Calculated properties

Zr3Ta5Si8 (No. 6) by r2SCAN → avg. NN distance at the Ta site (7 neighbors) 2.671 Å